Simulation summary

- BaPt2Zn2 [I4/mmm], (100) surface, 4.3 Å film: MACE-MPA-0 (machine-learned potential) surface energy 0.8 J/m2
- Al2PBi [I-42d], point defect Te_P, 1 in 8: DFT (PBEsol) substitution energy 1.1 eV
- CaTlSbCl6 [P312], point defect Sb_i^0, 27-atom cell: HSE06 hybrid DFT computed widest gap near the Fermi level 1.708 eV, computed gap between filled and empty levels 1.708 eV, net spin moment of the cell 1 μB, largest spin moment on one atom 0.553 μB
- Cr3Mn4 [I4/mmm]: SevenNet-l3i5 (machine-learned potential) bulk modulus 373 GPa